We ran r2SCAN ΔSCF on r2SCAN+rVV10 geometries on a surface C atom (bonded to 3 H, and to F of the adsorbate; 2.5 Å above the adsorbate-free surface's top heavy atom) beside reacted ClF3 (split into ClF (with no bond to the surface), CH3F (with CH3 from the slab, with no bond to the surface) and F (on Si)) on Si(111) slab with every first-layer Si terminated by a single CH3 (coverage 0.87 per nm²) (remark: other products may be lower) and found that its C 1s BE (vs. E_vac of the adsorbate-free surface, one-point calibration to experiment) is 291.94 eV.

When a C atom (bonded to H and 2 C, and to Ta of the surface; C-C 1.38 to 1.46 Å, C-surface Ta 2.74 Å; one of 2 alike) of intact adsorbed CoCp2 on distorted cubic TaN(100) without adsorbates (coverage 0.65 per nm²) is calculated with r2SCAN ΔSCF on r2SCAN+rVV10 geometries (remark: its lab check passed, but had no case like this; the thin slab distorts; the surface is metastable, as it has a lower form; partly dissociated, with a bond stretched by over 18%; the slab is probably too thin, so it may be 0.4 eV off), the C 1s core-level binding energy relative to EF (calibrated against one experimental peak) is 284.51 eV.

When a C atom (bonded to 3 H and C; 2.9 Å above the adsorbate-free surface's top heavy atom; one of 2 alike) of intact adsorbed AlEt3 on clean GaAs(110) (coverage 0.74 per nm²) is calculated with r2SCAN ΔSCF on r2SCAN+rVV10 geometries (remark: its lab check passed, but had no case like this; partly dissociated, with a bond stretched by over 18%), the C 1s BE (vs. E_vac of the adsorbate-free surface, one-point calibration to experiment) is 289.55 eV.

We ran PBEsol ΔSCF on r2SCAN+rVV10 geometries on a C atom (in C6H18HfN3; bonded to 3 H and N; one of 6 alike) of the adsorbed product of the step Ge-H* + Hf(NMe2)4 → Ge-Hf(NMe2)3* + HNMe2 on H/Ge(111) (1 ML, one H on each top Ge) (coverage 0.80 per nm²) (remark: its lab check passed, but had no case like this; the product may have lower forms) and found that its C 1s BE (vs. E_vac of the adsorbate-free surface, one-point calibration to experiment) is 290.74 eV.

When a C atom (bonded to 3 H and N; one of 4 alike) of intact adsorbed SiMe2(NMe2)2 on clean MgO(100) (coverage 0.71 per nm²) is calculated with PBEsol ΔSCF on r2SCAN+rVV10 geometries (remark: its lab check passed, but had no case like this), the C 1s BE (vs. E_vac of the adsorbate-free surface, one-point calibration to experiment) is 290.59 eV.

We ran HSE06 ΔSCF on r2SCAN+rVV10 geometries on a C atom (in C2H6Al; bonded to 3 H and Al; C-Al 1.98 Å) of the adsorbed product of the step AlMe3 → AlMe2* + Me* on clean InAs(110) (coverage 0.64 per nm²) (remark: its lab check passed, but had no case like this; the product may have lower forms) and found that its C 1s BE (vs. E_vac of the adsorbate-free surface, one-point calibration to experiment) is 288.31 eV.

We ran PBEsol ΔSCF on r2SCAN+rVV10 geometries on a C atom (bonded to 3 H and C; one of 6 alike) of intact adsorbed 2,2,6,6-tetramethyl-3,5-heptanedione (enol) on amorphous Al2O3 with 7.2 OH per nm² (coverage 0.45 per nm²) (remark: its lab check passed, but had no case like this; one small patch, and a learned potential made the glass; the surface is metastable, as it has a lower form) and found that its C 1s BE (vs. E_vac of the adsorbate-free surface, one-point calibration to experiment) is 290.04 eV.

We ran PBEsol ΔSCF on r2SCAN+rVV10 geometries on a C atom (in C2H5OSi; bonded to 3 H and C) of the adsorbed product of the step O-H* + (O)2Si(OEt)2* → (O)3Si(OEt)* + EtOH (earlier: Si(OEt)4 binds at O-H and loses OEt as EtOH, then the grafted group loses OEt as EtOH to another O-H) on a-SiO2 with OH coverage of 4.1 nm⁻² (coverage 0.69 per nm²) (remark: its lab check passed, but had no case like this; one small patch, and a learned potential made the glass; the surface is metastable, as it has a lower form; the product may have lower forms) and found that its C 1s BE (vs. E_vac of the adsorbate-free surface, one-point calibration to experiment) is 290.31 eV.

When a C atom (in C4F5; bonded to 2 F and C; C-F 1.32 Å, C-C 1.33 Å) of reacted hexafluorobutadiene (split into C4F5 (on O) and F (on Hf)) on aminated monoclinic HfO2(001), with 3.8 bridging NH2 and 3.8 bridging OH per nm² (coverage 0.95 per nm²) is calculated with PBEsol ΔSCF on r2SCAN+rVV10 geometries (remark: its lab check passed, but had no case like this; the surface is metastable, as it has a lower form; other products may be lower; less sure, as electrons probably drifted into a level that the hole pulls down), the C 1s BE (vs. E_vac of the adsorbate-free surface, one-point calibration to experiment) is 293.84 eV.

When a C atom (bonded to 2 H, O and C; one of 4 alike) of intact adsorbed Si(OEt)4 on bare (111)-oriented copper surface (coverage 0.67 per nm²) is calculated with RPBE ΔSCF on r2SCAN+rVV10 geometries (remark: its lab check passed, but had no case like this), the C 1s core-level binding energy relative to EF (calibrated against one experimental peak) is 286.65 eV.

When a C atom (in CO; bonded to O, and to N and Ga of the surface) of reacted CO (turned into CH2NO (with NH2 from the slab, on Ga)) on GaN(10-10) with coadsorbed NH2 and H, one on each first-layer Ga and N atom, respectively (coverage 1.01 per nm²) is calculated with PBEsol ΔSCF on r2SCAN+rVV10 geometries (remark: its lab check passed, but had no case like this; other products may be lower; less sure, as electrons probably drifted into a level that the hole pulls down), the C 1s BE (vs. E_vac of the adsorbate-free surface, one-point calibration to experiment) is 290.98 eV.

When a C atom (in C12H33HfN4; bonded to 3 H and N; C-N 1.48 Å) of reacted Hf(NEtMe)4 (turned into C12H33HfN4 (with H from the slab, on O)) on hydroxylated bixbyite In2O3(111) surface with 3.4 bridging OH groups per nm² (coverage 0.56 per nm²) is calculated with r2SCAN ΔSCF on r2SCAN+rVV10 geometries (remark: its lab check passed, but had no case like this; other products may be lower), the C 1s BE (vs. E_vac of the adsorbate-free surface, one-point calibration to experiment) is 290.62 eV.

When a C atom (in C2H6Ga; bonded to 3 H and Ga; one of 2 alike) of the adsorbed product of the step GaMe3 → GaMe2* + Me* on bare (111)-oriented aluminum surface (coverage 0.91 per nm²) is calculated with RPBE ΔSCF on r2SCAN+rVV10 geometries (remark: its lab check passed, but had no case like this; the product may have lower forms), the C 1s core-level binding energy relative to EF (calibrated against one experimental peak) is 283.50 eV.

We ran RPBE ΔSCF on r2SCAN+rVV10 geometries on a C atom (bonded to O and Cr; one of 3 alike) of intact adsorbed Cr(CO)6 on bare (0001)-oriented ruthenium surface (coverage 0.99 per nm²) (remark: its lab check passed, but had no case like this; at best metastable, as a reacted form is lower) and found that its C 1s core-level binding energy relative to EF (calibrated against one experimental peak) is 285.91 eV.

When a C atom (bonded to 3 H and N; one of 4 alike) of intact adsorbed Hf(NEtMe)4 on hydroxylated m-ZrO2(-111) at a bridging OH coverage of 4.5 nm⁻² (coverage 0.75 per nm²) is calculated with HSE06 ΔSCF on r2SCAN+rVV10 geometries (remark: its lab check passed, but had no case like this; at best metastable, as a reacted form is lower; a bond of the surface opens), the C 1s BE (vs. E_vac of the adsorbate-free surface, one-point calibration to experiment) is 289.60 eV.

When a C atom (in C4H10Al; bonded to 3 H and C; 2.2 Å above the adsorbate-free surface's top heavy atom) of reacted AlEt3 (split into C4H10Al (on Ga and O) and C2H5 (on Ga)) on bare β-Ga2O3(010) (coverage 0.73 per nm²) is calculated with HSE06 ΔSCF on r2SCAN+rVV10 geometries (remark: its lab check passed, but had no case like this; the surface is metastable, as it has a lower form; other products may be lower), the C 1s BE (vs. E_vac of the adsorbate-free surface, one-point calibration to experiment) is 290.76 eV.

We ran r2SCAN ΔSCF on r2SCAN+rVV10 geometries on a C atom (in C2H5N; bonded to 3 H and N) of the adsorbed product of the step NMe2* → MeN=CH2* + H* (earlier: NMe2 is adsorbed alone) on bare Rh(111) (coverage 1.01 per nm²) (remark: its lab check passed, but had no case like this; the product may have lower forms) and found that its C 1s core-level binding energy relative to EF (calibrated against one experimental peak) is 285.00 eV.

When a C atom (in C8H21N2Si; bonded to H, N and C, and to 2 W of the surface) of reacted SiH2(NEt2)2 (split into C8H21N2Si (on W) and H (on W)) on bare (110)-oriented tungsten surface (coverage 0.67 per nm²) is calculated with RPBE ΔSCF on r2SCAN+rVV10 geometries (remark: its lab check passed, but had no case like this; other products may be lower), the C 1s core-level binding energy relative to EF (calibrated against one experimental peak) is 285.50 eV.

When a C atom (in C6H18N3Zr; bonded to 3 H and N; one of 6 alike) of the adsorbed product of the step N-H* + Zr(NMe2)4 → N-Zr(NMe2)3* + HNMe2 on TiN(111) with a complete NH monolayer at the would-be N positions (coverage 1.08 per nm²) is calculated with r2SCAN ΔSCF on r2SCAN+rVV10 geometries (remark: its lab check passed, but had no case like this; an idealized termination; the product may have lower forms; the hole is probably overscreened in this small cell), the C 1s core-level binding energy relative to EF (calibrated against one experimental peak) is 286.15 eV.

When a C atom (bonded to N and 3 C; C-N 1.47 Å, C-C 1.53 Å) of intact adsorbed SiH2(NHtBu)2 on a-InGaZnO4 with OH coverage of 6.9 nm⁻² (coverage 0.43 per nm²) is calculated with r2SCAN ΔSCF on r2SCAN+rVV10 geometries (remark: its lab check passed, but had no case like this; one small patch, and a learned potential made the glass; the surface is metastable, as it has a lower form; a bond of the surface opens), the C 1s BE (vs. E_vac of the adsorbate-free surface, one-point calibration to experiment) is 290.53 eV.

When a C atom (in C9H17N2Zr; bonded to 3 H and N; one of 4 alike) of reacted ZrCp(NMe2)3 (split into C9H17N2Zr (on Si and Ti) and C2H6N (on Ti)) on bare C54-TiSi2(001) (coverage 0.64 per nm²) is calculated with r2SCAN ΔSCF on r2SCAN+rVV10 geometries (remark: its lab check passed, but had no case like this; the thin slab distorts; the surface is metastable, as it has a lower form; other products may be lower), the C 1s core-level binding energy relative to EF (calibrated against one experimental peak) is 285.54 eV.

We ran r2SCAN ΔSCF on r2SCAN+rVV10 geometries on a C atom (in a molecule with no bond to the surface; bonded to 3 H and C; one of 6 alike) of intact adsorbed W(NtBu)2(NMe2)2 on β-Si3N4(0001) surface with 6.0 NH2 and 6.0 NH groups per nm² (coverage 0.67 per nm²) (remark: its lab check passed, but had no case like this) and found that its C 1s BE (vs. E_vac of the adsorbate-free surface, one-point calibration to experiment) is 289.08 eV.

When a C atom (bonded to 2 H, O and C) of intact adsorbed EtOH on bare Si0.5Ge0.5(100) in the p(2×2) buckled-dimer reconstruction (coverage 0.82 per nm²) is calculated with PBEsol ΔSCF on r2SCAN+rVV10 geometries (remark: one random arrangement of the alloy; less sure, as electrons probably drifted into a level that the hole pulls down), the C 1s BE (vs. E_vac of the adsorbate-free surface, one-point calibration to experiment) is 291.96 eV.

When a C atom (bonded to 3 C and Ru; C-C 1.43 to 1.52 Å, C-Ru 2.23 Å) of intact adsorbed (2,4-dimethylpentadienyl)(ethylcyclopentadienyl)ruthenium on clean RuAl(110) (coverage 1.00 per nm²) is calculated with r2SCAN ΔSCF on r2SCAN+rVV10 geometries (remark: its lab check passed, but had no case like this; partly dissociated, with a bond stretched by over 18%), the C 1s core-level binding energy relative to EF (calibrated against one experimental peak) is 284.24 eV.

We ran PBEsol ΔSCF on r2SCAN+rVV10 geometries on a C atom (in C7H9Ru; bonded to 3 C and Ru) of the adsorbed product of the step Ru(EtCp)2 → Ru(EtCp)* + EtCp* on bare (111)-oriented iridium surface (coverage 0.98 per nm²) (remark: its lab check passed, but had no case like this; the product may have lower forms) and found that its C 1s core-level binding energy relative to EF (calibrated against one experimental peak) is 284.58 eV.

We ran r2SCAN ΔSCF on r2SCAN+rVV10 geometries on a C atom (in C5H7O2; bonded to O and 2 C; one of 2 alike) of reacted acetylacetone (enol) (split into C5H7O2 (on Zn) and H (on O)) on hydroxylated wurtzite-phase ZnO(10-10) carrying 3.0 terminal and 3.0 bridging OH with 3.0 co-adsorbed H2O per nm² (coverage 0.75 per nm²) (remark: other products may be lower; less sure, as electrons probably drifted into a level that the hole pulls down) and found that its C 1s BE (vs. E_vac of the adsorbate-free surface, one-point calibration to experiment) is 291.62 eV.

We ran PBEsol ΔSCF on r2SCAN+rVV10 geometries on a C atom (bonded to 3 H and C) of intact adsorbed butanal on NH2-, OH- and NH-terminated amorphous Si2N2O (1.7, 3.4 and 3.4 per nm², respectively) (coverage 0.85 per nm²) (remark: its lab check passed, but had no case like this; one small patch, and a learned potential made the glass; the surface is metastable, as it has a lower form) and found that its C 1s BE (vs. E_vac of the adsorbate-free surface, one-point calibration to experiment) is 289.89 eV.

We ran PBEsol ΔSCF on r2SCAN+rVV10 geometries on a surface C atom (bonded to C and 2 Si; 0.5 Å above the adsorbate-free surface's top heavy atom) beside adsorbed atomic O on bare 4H-SiC(11-20) (coverage 0.93 per nm²) (remark: a bond of the surface opens) and found that its C 1s BE (vs. E_vac of the adsorbate-free surface, one-point calibration to experiment) is 288.37 eV and its C 1s CLS relative to the substrate component is 0.27 eV.

We ran r2SCAN ΔSCF on r2SCAN+rVV10 geometries on a C atom (in C9H24HfN3; bonded to 2 H, N and C; one of 3 alike) of reacted Hf(NEtMe)4 (split into C9H24HfN3 (on Al and N) and C3H8N (on Al)) on clean AlN(10-10) (coverage 0.59 per nm²) (remark: its lab check passed, but had no case like this; other products may be lower) and found that its C 1s BE (vs. E_vac of the adsorbate-free surface, one-point calibration to experiment) is 290.82 eV.

When a C atom (bonded to H and 2 C) of intact adsorbed acetylacetone (enol) on fluorinated anatase TiO2(101) slab with F densities of 5.2 nm⁻² (terminal) and 5.2 nm⁻² (bridging) (coverage 0.86 per nm²) is calculated with r2SCAN ΔSCF on r2SCAN+rVV10 geometries (remark: its lab check passed, but had no case like this; a bond of the surface opens), the C 1s BE (vs. E_vac of the adsorbate-free surface, one-point calibration to experiment) is 291.35 eV.

When a C atom (bonded to O and Cr, and to Si and Ni of the surface) of intact adsorbed Cr(CO)6 on bare Pnma-NiSi(010) (shortest cell edge along b) (coverage 0.89 per nm²) is calculated with RPBE ΔSCF on r2SCAN+rVV10 geometries (remark: its lab check passed, but had no case like this; the thin slab distorts; the surface is metastable, as it has a lower form; at best metastable, as a reacted form is lower), the C 1s core-level binding energy relative to EF (calibrated against one experimental peak) is 284.41 eV.

When a C atom (in CH3; bonded to 3 H, and to In of the surface) of the adsorbed product of the step AlMe3 → AlMe2* + Me* on clean InP(110) (coverage 0.68 per nm²) is calculated with r2SCAN ΔSCF on r2SCAN+rVV10 geometries (remark: its lab check passed, but had no case like this; the product may have lower forms), the C 1s BE (vs. E_vac of the adsorbate-free surface, one-point calibration to experiment) is 287.84 eV.